Computed values

AcLu3O6 (Cm) by optB88-vdW (remark: doubtful: it includes the strain energy of another functional's geometry) -> energy of mixing from Ac2O3 and Lu2O3 in the P-3m1 structure 36.53 meV/atom